WC predicts that monoclinic ZnCd5Se3Te3 in Pm has a ΔEf of -0.35 eV atom⁻¹.

rev-vdW-DF2 predicts that trigonal Hf2NbTe6 in P-31c has a ΔEf of -0.66 eV atom⁻¹.

SevenNet-l3i5 (machine-learned potential) predicts that monoclinic FeCo4Ni8 in C2/m has a ΔEf of -0.03 eV atom⁻¹.

DFT-r2SCAN gives Sn2Ti2S3Te5 in P3m1 (remark: doubtful: it includes the strain energy of another functional's geometry) a ΔEf of -0.43 eV atom⁻¹.

TPSS predicts that Zn3Cd5Se4Te4 in Cm (remark: doubtful: it includes the strain energy of another functional's geometry) has a ΔEf of -0.48 eV atom⁻¹.

DFT-PBEsol predicts that CsCl-type LaAs has a ΔEf of -1.22 eV atom⁻¹. When LaAs (NaCl structure, Fm-3m) is measured, the formation enthalpy is -73 kcal/mol.

PET-OMat-S (machine-learned potential) predicts that cubic CdCu4In in F-43m has a ΔEf of -0.01 eV atom⁻¹.

HSE06+D3(BJ) gives monoclinic AgH4C2N3Te2 in P21/c (remark: doubtful: it includes the strain energy of another functional's geometry) a ΔEf of 0.01 eV atom⁻¹.

DFT-PBEsol predicts that Lu3PdNi2 in P4/mmm has a ΔEf of -0.59 eV atom⁻¹.

DFT-r2SCAN predicts that rhombohedral Ba2CuO2F in R-3m has a ΔEf of -2.58 eV atom⁻¹.

DFT-PBEsol gives tetragonal MnPt3 in P4/mmm (remark: not the ground state) a ΔEf of -0.17 eV atom⁻¹.

PET-MAD-S 1.6 (machine-learned potential) gives Ti15Al6Bi2As in Fmmm a ΔEf of -0.35 eV atom⁻¹.

MACE-MPA-0 (machine-learned potential) predicts that Ir2PtMn in Pmmm has a ΔEf of -0.08 eV atom⁻¹.

DFT-PBEsol predicts that orthorhombic ordered LaP0.8Sb0.2 in Immm has a ΔEf of -1.47 eV atom⁻¹.

DFT-PBEsol predicts that monoclinic Zn4HfGeO8 in C2/m has a ΔEf of -1.94 eV atom⁻¹.

DFT-r2SCAN predicts that rhombohedral MgSnN2 in R-3m (remark: doubtful) has a ΔEf of -0.44 eV atom⁻¹.

r2SCAN+rVV10 predicts that trigonal Mo2SSeTe2 in P3m1 has a ΔEf of -0.55 eV atom⁻¹.

vdW-DF2 gives cubic Np3Te4 in I-43d (remark: doubtful: it includes the strain energy of another functional's geometry) a ΔEf of -0.86 eV atom⁻¹.

BLYP gives Ba2Y2S5 in Ima2 (remark: doubtful: it includes the strain energy of another functional's geometry) a ΔEf of -2.34 eV atom⁻¹.

DFT-r2SCAN predicts that cubic Fe2Al3Sn in Fd-3m has a ΔEf of 0.13 eV atom⁻¹.

DFT-PBEsol gives trigonal Cu4In3Sn3 in P3m1 a ΔEf of -0.02 eV atom⁻¹.

DFT-r2SCAN predicts that rhombohedral AsSe2 in R-3m (remark: doubtful: it includes the strain energy of another functional's geometry) has a ΔEf of 0.01 eV atom⁻¹.

DFT-HSE06 gives BaCu2S4 in I41/a (remark: doubtful: it includes the strain energy of another functional's geometry) a ΔEf of -0.60 eV atom⁻¹.

SevenNet-0 (machine-learned potential) predicts that monoclinic MgHg2Te3 in Cc has a ΔEf of -0.41 eV atom⁻¹.

BLYP+D3 gives cubic CaH2 in Fm-3m a ΔEf of -0.80 eV atom⁻¹. As measured, CaH2 (Pnma) has a formation enthalpy of -186.2 kJ/mol (298 K).

DFT-HSE06 gives Na3Ca3Sb2Bi in P-62m a ΔEf of -0.85 eV atom⁻¹.

DFT-HSE06 gives Rb4In4As3P in P1 a ΔEf of -0.48 eV atom⁻¹.

PET-OMat-S (machine-learned potential) predicts that orthorhombic Ta3W in Immm has a ΔEf of -0.06 eV atom⁻¹.

DFT-HSE06 gives hexagonal BaPb5 in P6/mmm a ΔEf of -0.28 eV atom⁻¹.

DFT-PBEsol gives trigonal GaSiO3 in P-31m a ΔEf of -2.39 eV atom⁻¹.

DFT-PBEsol gives monoclinic TlSeS in P21/c a ΔEf of -0.04 eV atom⁻¹.

DFT-PBEsol gives AgAuGa2S4 in P2221 a ΔEf of -0.45 eV atom⁻¹.